Compound, Symmetry, Method, Energy of mixing from InAs and AlAs in the F-43m structure [meV/atom]
ordered Al0.75In0.25As, "P-43m, No. 215", PW91, 11.72